Computed values

β-Ga2O3 (C2/m), Cl on O's site next to Mg on Ga's site, charge +1, spin 1/2, on the O site with 3 Ga at a mean 1.91 Å and the Ga site with 6 O at a mean 2.00 Å, about C1 symmetry, nucleus: Ga with 4 O at 1.81 to 1.92 Å, 1.92 Å from the atom with the most spin / HSE06 hybrid DFT / ⁶⁹Ga nuclear quadrupole coupling eQV_zz/h 30.4 MHz / asymmetry parameter of the electric-field-gradient (EFG) tensor 0.33 / net spin within the atom's Voronoi cell -0.005 electrons / spin-up minus spin-down s occupation in the atom's PAW sphere -0.005 electrons / p-projected spin magnetization within the atom's PAW sphere -0.010 electrons / d-orbital spin population in the atom's PAW sphere 0.006 electrons
polar orthorhombic (Pca21) Hf0.5Zr0.5O2 with Lu on 6.25% of the cation sites and compensating vacancies on 1.56% of the O sites, (111) film at 0% biaxial strain, one quasi-random Hf15Zr15Lu2O63 cell, uniform polarization reversal with the polar and spacer layers swapping roles / DFT (PBEsol) (remark: not checked against measurements) / energy barrier for polarization reversal 48.0 meV per formula unit / energy difference between the reversed and initial states at fixed dopant positions 14.4 meV per formula unit / spontaneous polarisation along c, taken as half the switched charge 49.8 μC/cm2
hexagonal lanthanum(III) oxide (#164), pair made of substitutional N on the O site and substitutional N on the O site, charge +2, spin 1, on the O site with 6 La at a mean 2.73 Å and the O site with 4 La at a mean 2.39 Å, about Cs symmetry, nucleus: N with 1 N at 1.26 Å and 3 La at 2.46 to 2.61 Å, part of the defect, 1.26 Å from the atom with the most spin / PBEsol on HSE06 geometries (remark: the sign means little, as η is near 1) / ¹⁴N nuclear quadrupole coupling constant -0.49 MHz
Mg-doped Si (Fd-3m, 3.9×10²⁰ cm⁻³, 0.781 at.% substitutional Mg), periodic array of neutral dopants, at the undoped r2SCAN lattice, no spin-orbit coupling / LAK on r2SCAN geometries (remark: not checked against measurements; its carriers are neither clearly free nor bound) / dopant-induced CB edge shift (host-core reference) 0.032 eV / Bloch character retained by the conduction band edge 98 % / percentage contribution of magnesium to the conduction band minimum (CBM) 0.2 % / Ec(minority spin) − Ec(majority spin) 0.010 eV
hydroxylated rutile SnO2(110), with 4.7 terminal OH and 4.7 bridging OH per nm², reaction OH* + HCOOH → O2CH* + H2O (surface group's replacement), 1.29 nm² cell / RPBE//r2SCAN+rVV10 (remark: not checked against measurements; sensitive to the slab's thickness) / activation barrier from the adsorbed state 1.38 eV / ΔE‡ measured from the infinitely separated reactants 1.20 eV / Eb,rev referenced to the adsorbed products 1.38 eV
bare monoclinic ZrO2(-111), surface O atom (bonded to 2 Zr, and to Ti of the adsorbate; level with the adsorbate-free surface's top heavy atom; one of 2 alike) beside reacted TiI4 (split into I3Ti (on O and Zr) and I (on Zr)), coverage 0.75 per nm² / r2SCAN+rVV10 (remark: other products may be lower) / smallest bond length d(O–Zr) 2.24 Å / longest O–Zr bond length 2.31 Å / bond length between surface O and adsorbate Ti 1.84 Å
Co_i in amorphous SrTiO3, charge +1, mean over cells' lowest sites / r2SCAN meta-GGA (remark: a learned potential made the glass) / net Bader charge of Co 0.79 e / M_tot 2 μB
amorphous Ga-Zn-O with Ga:Zn = 1:1, mean spectrum of 8 random O atoms, defect-free, quenched sample 3, 1 eV broadening, energy scale calibrated to ZnO's measured peak / LAK with a full core hole on r2SCAN geometries (remark: not checked against measurements; a learned potential made the glass) / oxygen K-shell absorption cross-section σ at the spectrum's only peak 1.02 Mb
hydroxylated α-cristobalite SiO2(101) (4.9 OH/nm², single silanols), etch step (*O)SiCl3 + Cl2(g) → *OCl + SiCl4(g) (Cl2 breaking the last Si-O back bond; once the site has reacted with 2 HCl), 1.63 nm² cell / HSE06-D3(BJ)//r2SCAN+rVV10 with a ωB97M-V cluster correction (remark: r2SCAN+rVV10 missed its lab check on barriers; a lower path may exist) / energy barrier from the adsorbed reactants to the transition state 3.39 eV / transition-state energy minus the sum of the isolated reactant energies 3.11 eV / reverse activation barrier with respect to the adsorbed final state 1.92 eV / overall Ea (max. rise from any state to a later one, incl. desorption) 3.39 eV
2H-molybdenum(IV) telluride, substitutional Cu on the Mo site, in the growth that favours it most, with chemical potentials relative to the elements of -0.14 eV for Cu and -0.92 eV for Mo / r2SCAN+rVV10 with HSE06 band edges (remark: the defect may not keep this charge in a larger cell; not checked against measurements) / defect formation energy at the valence band maximum (q = -3) 5.52 eV / defect formation energy at the valence band maximum (q = -4) 6.92 eV
gas-phase reaction Ru(C2H5)Cp(CO)2 + SiCl(OSiH3)3 → Ru(C2H5)Cl(CO)2 + Si(OSiH3)3(cyclo[CHCHCHCHCH]), second reactant: a molecular model of a chloride; surface modeled: silica / transition-state theory with Eckart tunneling on PW6B95-D3(BJ)//ωB97X-D3(BJ) (remark: not checked against measurements) / log₁₀ of the rate coefficient in cm³ molecule⁻¹ s⁻¹ at 100 °C in the high-pressure limit -45.3 / log₁₀ of the rate coefficient in cm³ molecule⁻¹ s⁻¹ at 200 °C in the high-pressure limit -39.5 / log₁₀ of the rate coefficient in cm³ molecule⁻¹ s⁻¹ at 300 °C in the high-pressure limit -35.6 / log₁₀ of the rate coefficient in cm³ molecule⁻¹ s⁻¹ at 400 °C in the high-pressure limit -32.9
α-aluminium oxide, pair made of substitutional Ca on the Al site and substitutional Zn on the Al site, charge -1, spin 1/2, about C1 symmetry, nucleus: O with 3 Al at 1.85 to 1.97 Å, with the most spin / PBEsol on HSE06 geometries / a_iso(¹⁷O) -41.5 MHz / ¹⁷O dipolar hyperfine coupling T (A∥ = a_iso + 2T) -65.0 MHz / eQV_zz/h at the ¹⁷O nucleus -5.53 MHz / net spin within the atom's Voronoi cell 0.405 electrons